With DD-PBE0 on HSE06 geometries, we obtain for the Pt–Na complex (Pt_Si–Na_i) in diamond cubic Si (Fd-3m) (charge 0, spin 1/2, about C1 symmetry, nucleus: Si with 1 Pt at 2.33 Å and 3 Si at 2.33 to 2.38 Å, 2.33 Å from the atom with the most spin) (remark: the ground state is unsure; the isotropic part lacks core polarization) a ²⁹Si Fermi contact term of -49.1 MHz and a ²⁹Si dipolar hyperfine coupling T (A∥ = a_iso + 2T) of -15.2 MHz.
Calculations on a Mo interstitial (Mo_i) in 4H-SiC (4H polytype, charge +2, spin 1, about Cs symmetry, nucleus: Si with 4 C at 1.77 to 2.07 Å and 1 Mo at 2.20 Å, 2.2 Å from the atom with the most spin) with HSE (remark: the ground state is unsure; the isotropic part lacks core polarization) yield a ²⁹Si Fermi contact term of 12.4 MHz and a ²⁹Si dipolar hyperfine coupling T (A∥ = a_iso + 2T) of -0.77 MHz.